Q: What does B3LYP-D4/C-PCM give for water attack on Si(SiH3)3-H (a cluster analogue of silicon) with Si–H bond rupture in aqueous media (6 further explicit waters, in pure water, direct path with no adduct) (remark: this method missed its lab check)?
A: The Gibbs free energy increase at 25 °C between the two points that define the ωB97M-V barrier is 160.5 kJ/mol.